Meep, on r²SCAN with the gap of HSE06 run on NiSi₅P₄ (space group I4̄, no. 82), gap: HSE06, wavelength: 388, period: 106, width: 32, height: 159 finished: 388 nm extinction ratio as a wire-grid polarizer = 55.9 dB, TM transmittance of the wire-grid polarizer at 388 nm = 59 %
r²SCAN run on Co3BeSi4 (space group R3m) finished: B0 = 198 GPa
r²SCAN+rVV10 run on AlSeBr (space group R3m, no. 160) finished: calculated VBM–CBM gap = 3.21 eV
r²SCAN run on Ga (space group Pnnm), (100) surface finished: surface formation energy = 0.50 J m-2 [lab value: Ga (Cmce): mean surface energy 0.77 J/m² (293 K)]
r²SCAN run on ZrSn2O6 (space group P42/mnm), temperature: 300 finished: r2SCAN Boltzmann-transport lattice thermal conductivity κl along the best-conducting direction at room temperature = 29.62 W/(m K), average LTC at room temperature excluding isotope scattering, from r2SCAN Boltzmann transport calculations = 26.01 W/(m K), four-phonon scattering fraction for heat-carrying modes at room temperature from the Boltzmann transport equation with r2SCAN = 3.7 %, Λ50 at room temperature (phonon BTE, r2SCAN) = 79.4 nm, phononic thermal conductivity κph parallel to the crystallographic a axis at room temperature from the BTE at the r2SCAN level = 22.77 W/(m K), lattice contribution to the thermal conductivity along b at room temperature (Boltzmann transport, r2SCAN meta-GGA) = 22.77 W/(m K)
r²SCAN, from the optical spectrum run on La₄Ta₄W₅O₂₇ (space group P3̄c1, no. 165), wavelength: 633, thickness: 10 finished: Drude plasma frequency = 3.50 eV
r²SCAN+rVV10 run on Ba₃Sn₂O₅S₂ (space group P4/mmm, no. 123) finished: formation energy from the elements = -2.35 eV atom⁻¹
Boltzmann equation in the hybrid HSE06 run on PtSbAs (space group Pca21), temperature: 300 finished: average phonon linewidth-to-frequency ratio at room temperature from the Boltzmann transport equation with HSE06 = 0.24 %, proportion of lattice thermal conductivity due to interband phonon tunnelling at room temperature (Boltzmann transport, HSE06) = 0.21 %
r²SCAN run on ScMnPd₂ (space group P4/mmm, no. 123) finished: formation energy from the elements = -0.71 eV atom⁻¹
GGA-PBEsol run on Sc3Zr4Tc16Al (space group P3m1) finished: B0 = 222 GPa
GGA-PBEsol run on Sc₂Ti₂ReIn (space group P4/mmm, no. 123), (111) surface finished: electron work function = 3.91 eV
strained cells' stresses (r²SCAN+rVV10) run on ordered CdSb₀.₅As₀.₅ (space group Pca2₁, no. 29), temperature: 600, carriers: electrons, doping: 19 finished: longitudinal modulus M passed to AMSET = 87 GPa
GGA-PBEsol run on ZrN (space group P6₃/mmc, no. 194) finished: electrical resistivity of a square nanowire 8 nm wide at room temperature = 11.0 uOhm cm
r²SCAN+U run on FeNbO₄ (space group P2₁2₁2, no. 18) finished: minimum optical vibrational frequency = 68 cm⁻¹
r²SCAN run on Au₃NbTe₄ (space group P4̄3m, no. 215), temperature: 900, carriers: electrons, doping: 19 finished: n-type power factor anisotropy at 900 K (AMSET, best-axis peak over worst-axis value at the same doping) = 1.0, maximum figure of merit zT under electron doping at 900 K using an assumed lattice thermal conductivity = 1.36, deformation potential constant E1 for electrons = 0.9 eV, ε_inf specified in the AMSET settings = 10.2
r²SCAN+rVV10 run on CsTlGe2Te4 (space group P21/c), (010) surface finished: surface formation energy = 0.26 J m-2